HSEsol run on Hg8Cd3OsTe8S4 in Cm finished: volume = 29.7 A^3/atom
r2SCAN meta-GGA run on B2Ir2La in Fddd, No. 70 finished: K0 = 197 GPa
r2SCAN meta-GGA run on Dy2NbO7Sc in Imma, No. 74 finished: heat of formation = -3.62 eV atom⁻¹
r2SCAN meta-GGA run on Nb2Ti in Cmcm, No. 63, no spin finished: calculated density = 7.33 g/cm³, atomisation energy per atom = 5.79 eV atom⁻¹, total DOS at the Fermi energy = 1.354 per eV per atom